{"formula": "Hf₃Ni₅", "sg": "Cmcm, no. 63", "xc": "DFT-r2SCAN", "mass density [g/cm³]": 12.05, "energy above the convex hull of competing phases [meV per atom]": 40, "cohesive energy per atom [eV per atom]": 5.78, "DOS at E_F [per eV per atom]": 0.62}
{"formula": "In₂GeSe", "sg": "I-42d, no. 122", "xc": "r2SCAN+rVV10", "mass density [g/cm³]": 5.42, "energy above the convex hull of competing phases [meV per atom]": 15, "cohesive energy per atom [eV per atom]": 3.33}
{"formula": "HoCoNi", "sg": "Imma, no. 74", "xc": "DFT-r2SCAN", "mass density [g/cm³]": 10.48, "energy above the convex hull of competing phases [meV per atom]": 32, "DOS at E_F [per eV per atom]": 0.68}
{"formula": "ZrOTe", "sg": "P4/nmm, no. 129", "xc": "r2SCAN+D4", "mass density [g/cm³]": 6.44, "energy above the convex hull of competing phases [meV per atom]": 30}
{"formula": "Zr₃Te₂", "sg": "I4/mmm, no. 139", "xc": "optB86b-vdW", "mass density [g/cm³]": 7.01, "energy above the convex hull of competing phases [meV per atom]": 54, "DOS at E_F [per eV per atom]": 0.56}
{"formula": "Be₁₅CrO₁₆", "sg": "Cm, no. 8", "xc": "DFT-r2SCAN", "mass density [g/cm³]": 3.20, "energy above the convex hull of competing phases [meV per atom]": 96, "cohesive energy per atom [eV per atom]": 6.13}
{"formula": "Cd₈PbGe₇P₁₆", "sg": "I-4, no. 82", "xc": "r2SCANh", "mass density [g/cm³]": 4.80, "energy above the convex hull of competing phases [meV per atom]": 27}
{"formula": "Na₂Ti₂Sb₂O", "sg": "I4/mmm, no. 139", "xc": "DFT-r2SCAN", "mass density [g/cm³]": 4.65, "energy above the convex hull of competing phases [meV per atom]": -47, "cohesive energy per atom [eV per atom]": 4.03, "DOS at E_F [per eV per atom]": 0.14}
{"formula": "C16 Zr₂Ni", "xc": "DFT-r2SCAN", "mass density [g/cm³]": 7.29, "energy above the convex hull of competing phases [meV per atom]": -1, "cohesive energy per atom [eV per atom]": 5.65, "DOS at E_F [per eV per atom]": 0.94, "expt.": "density = 7.234 g/cm³ (single crystal, 293 K)"}
{"formula": "YZrGa", "sg": "I4/mmm, no. 139", "xc": "DFT-PBEsol", "mass density [g/cm³]": 6.03, "energy above the convex hull of competing phases [meV per atom]": 16, "DOS at E_F [per eV per atom]": 1.06}
{"formula": "protactinium dicarbide", "sg": "I4/mmm, no. 139", "xc": "r2SCAN+rVV10", "mass density [g/cm³]": 10.67, "energy above the convex hull of competing phases [meV per atom]": 13, "cohesive energy per atom [eV per atom]": 7.82, "DOS at E_F [per eV per atom]": 0.78}
{"formula": "Ge6SiO8", "sg": "F-43m", "xc": "r2SCAN+rVV10", "mass density [g/cm³]": 4.16, "energy above the convex hull of competing phases [meV per atom]": 194, "cohesive energy per atom [eV per atom]": 5.02}
{"formula": "W₂AlSi₃", "sg": "P4mm, no. 99", "xc": "DFT-r2SCAN", "mass density [g/cm³]": 9.61, "energy above the convex hull of competing phases [meV per atom]": 11, "cohesive energy per atom [eV per atom]": 5.86, "DOS at E_F [per eV per atom]": 0.32}
{"formula": "PdCuZn₃", "sg": "I4mm, no. 107", "xc": "DFT-r2SCAN", "mass density [g/cm³]": 9.09, "energy above the convex hull of competing phases [meV per atom]": 39, "cohesive energy per atom [eV per atom]": 2.76, "DOS at E_F [per eV per atom]": 0.25}
{"formula": "RbYP₂O₇", "sg": "P2₁/c, no. 14", "xc": "DFT-r2SCAN", "mass density [g/cm³]": 3.25, "energy above the convex hull of competing phases [meV per atom]": 0, "cohesive energy per atom [eV per atom]": 5.78}
{"formula": "Hf₂GeSb₃", "sg": "P-4m2, no. 115", "xc": "DFT-r2SCAN", "mass density [g/cm³]": 9.87, "energy above the convex hull of competing phases [meV per atom]": 4, "cohesive energy per atom [eV per atom]": 4.53, "DOS at E_F [per eV per atom]": 0.32}